Computed values

We ran PET-MAD-S 1.6+D3(BJ) (machine-learned potential) on CsRbLi₄As₂ (space group Pmm2) and found that its Hill shear modulus is 14.14 GPa, its Young's modulus (Voigt–Reuss–Hill average) is 34.43 GPa, its Hill-averaged Poisson ratio is 0.218, its aggregate compressional wave velocity VP is 3.466 km s⁻¹, its S-wave velocity of the polycrystalline material is 2.082 km s⁻¹ and its Debye temperature ΘD from the average sound velocity is 233.9 K.
We ran PET-OMat-S (machine-learned potential) on Co₃ZnAl₂ (space group P4/mmm) and found that its Hill shear modulus is 102.9 GPa, its Young's modulus (Voigt–Reuss–Hill average) is 256.9 GPa, its elastic modulus C11 is 264.7 GPa, its elastic modulus C12 is 123.3 GPa, its elastic modulus C13 is 124.2 GPa and its elastic modulus C33 is 258.7 GPa.
When K₂AgNbO₄ (space group I4̄) is calculated with MACE-MPA-0 (machine-learned potential), the Hill shear modulus is 11.96 GPa, the Young's modulus (Voigt–Reuss–Hill average) is 32.44 GPa, the elastic modulus C11 is 55.36 GPa, the elastic modulus C12 is 27.89 GPa, the elastic modulus C13 is 33.12 GPa and the elastic modulus C33 is 41.38 GPa.
We ran PBEsol on Sc₂InYN₄ (space group Cmmm) and found that its Hill shear modulus is 119.0 GPa, its Young's modulus (Voigt–Reuss–Hill average) is 295.7 GPa, its Hill-averaged Poisson ratio is 0.242, its aggregate compressional wave velocity VP is 7.718 km s⁻¹ and its S-wave velocity of the polycrystalline material is 4.503 km s⁻¹.